PdNi5PtGe4 (P3m1) / DFT-r2SCAN / a-axis length 3.924 Å / lattice constant c 11.17 Å
Al1 Au2 Ca1 (P63/mmc, #194) / SevenNet-0 (machine-learned potential) / bulk elastic modulus 66 GPa
As1 Ga2 Sb1(100) surface (Pmn21, #31), 8.3 Å film / HISS / calculated direct band gap 1.708 eV [experimental value: bulk GaAs0.5Sb0.5 (alloy, F-43m): band gap = 0.81 eV]
Cd3 Hg1 Te4 (I-42m, #121), point defect Bi_Te, 1 in 16 / DFT-r2SCAN / substitutional energy 1.81 eV
Al1 As1 In1 P1 (R3m, #160), point defect Sn_In (next to 4 As), 12.5% Sn / DFT-r2SCAN / a-axis length 4.091 Å / lattice constant c 40.39 Å / mean distance between the dopant and its 4 nearest neighbours 2.637 Å / relative change in mean atomic volume 0.546 %
Ru3 V1(0001) surface (P63/mmc, #194), 6.3 Å film / mBEEF (remark: doubtful: it includes the strain energy of another functional's geometry) / surface energy σ 2.39 J/m^2
Al1 Pd5 Sc2 (Pbam, #55), point defect Pt_Pd (next to 2 Al, 7 Pd and 4 Sc), 1 in 20 / DFT-r2SCAN / a-axis length 5.592 Å / b 10.95 Å / lattice constant c 4.121 Å / mean distance between the dopant and its 13 nearest neighbours 2.860 Å / relative change in mean atomic volume 0.022 %
As6 Cs1 Na15 Rb2 (P31m, #157) / DFT-r2SCAN (remark: doubtful: the gap is so narrow that the bands may be inverted) / hole effective mass (harmonic mean over directions) 0.876 m0
Sr2NiCu3Si2 (P3m1), neutral B interstitial, 32-atom cell / HSE12 / density of states within about 0.4 eV of the Fermi energy 0.241 states/eV per atom
fluorite-type YH2 / DFT-HSE06 / calculated energy band gap 0.00 eV
Sc5SnBi4 (I4/m) / DFT-PBEsol / density of states within about 0.2 eV of the Fermi energy 0.319 states/eV per atom
Hf1 N4 Y2 Zr1 (P2/m, #10), neutral point defect Hf_Y (site 2 of 2), 32-atom cell, from the pure elements / SevenNet-l3i5 (machine-learned potential) / E_f 0.34 eV